Calculated properties

When CaAcV2O6 (space group Imm2) is calculated with DFT-r2SCAN, the magnetization M is 0.00 μB per atom. We ran DFT-r2SCAN on Ti2MoCu2 (space group I4/mmm) and found that its mean atomic volume is 14.3 Å3/atom. When Nb<sub>2</sub>MoB<sub>2</sub> (space group P4/mbm) is calculated with DFT-r2SCAN, the mean atomic volume is 12.2 Å3/atom. We ran vdW-DF-cx on LuBi<sub>2</sub>O<sub>4</sub>I (space group P4/mmm) and found that its ΔH<sub>f</sub> is -1.99 eV per atom.